Simulation summary

We ran r²SCAN+D3(BJ) on a (11-20)-oriented hexagonal NaSnN surface [No. 186] (6.6 Å film) and found that its calculated energy gap is 0.91 eV.

When a 2D form of rhombohedral PbZnSeTe [No. 160] (2 layers) is calculated with PBE+D3(BJ), the calculated energy gap is 0.97 eV.

We ran HSE06 on monoclinic La2LuYO6 [No. 6] and found that its calculated energy gap is 5.53 eV.

When a (110) surface slab of RuAl (ruthenium monoaluminide) (about 12 Å thick) is calculated with r2SCAN, the calculated energy gap is 0.00 eV.